DFT results

r²SCAN predicts that Zr3ZnIn [P21/m] has an unscreened Drude plasma frequency ħω_p of 2.22 eV, a lowest principal unscreened plasma frequency of 1.79 eV, an energy of the lowest-lying plasmon of 14.44 eV, a solar absorptance at zero transmittance of 44 %, a visible light transmission (VLT) through a 10 nm film of 23 % and a width of the energy range where the principal components of Re ε differ in sign of 0.00 eV.
r2SCAN+U gives Ag2CuFeF7 [C2/c] a hull distance of 7 meV atom⁻¹ and a ρ of 5.30 g cm⁻³.
r2SCAN + spin-orbit coupling predicts that C3H6N8O [P2_1/c] has a valence-band spin splitting of 0.00 meV, a valence-band linear Rashba/Dresselhaus spin-splitting coefficient of 0.00 eV Å, a conduction-band spin splitting of 0.00 meV and a k-linear conduction-band spin-splitting coefficient of 0.00 eV Å.
r²SCAN predicts that SrCuGa3 [I4mm] has a DOS at the Fermi level of 0.33 per eV per atom.